When L21 HfMnRh₂ is calculated with r²SCAN, the density is 11.69 g/cm³, the energy above the convex hull of competing phases is -38 meV atom⁻¹, the crystal binding energy relative to isolated atoms is 5.96 eV per atom and the DOS(EF) is 0.26 per eV per atom.
We ran r2SCAN+U+rVV10 on NaCu₂O₄ in I4₁/a and found that its density is 4.65 g/cm³ and its DOS(EF) is 0.376 per eV per atom.
When copper orthoborate (Cu₃(BO₃)₂) in P1̄ is calculated with r2SCAN+U+rVV10, the density is 4.69 g/cm³ and the energy above the convex hull of competing phases is 110 meV atom⁻¹.
We ran r2SCAN+U on TiV₂MoO₁₀ in P4 and found that its density is 3.76 g/cm³ and its energy above the convex hull of competing phases is 42 meV atom⁻¹.
When ScGa₃O₆ in Pna2₁ is calculated with r²SCAN, the density is 5.41 g/cm³, the energy above the convex hull of competing phases is 23 meV atom⁻¹ and the crystal binding energy relative to isolated atoms is 5.47 eV per atom.
We ran r²SCAN on Ti2SnSb3 in Fmm2 and found that its density is 7.39 g/cm³, its energy above the convex hull of competing phases is 34 meV atom⁻¹, its crystal binding energy relative to isolated atoms is 3.74 eV per atom and its DOS(EF) is 0.58 per eV per atom.
When ε1-copper germanide is calculated with revTPSS, the density is 9.02 g/cm³ and the DOS(EF) is 0.27 per eV per atom.
When M'-yttrium tantalate is calculated with r²SCAN, the density is 7.52 g/cm³, the energy above the convex hull of competing phases is -65 meV atom⁻¹ and the crystal binding energy relative to isolated atoms is 7.44 eV per atom. In experiments on YTaO4 (M' monoclinic, P2/c), the density is 7.55 g/cm³ (lightly doped phosphor).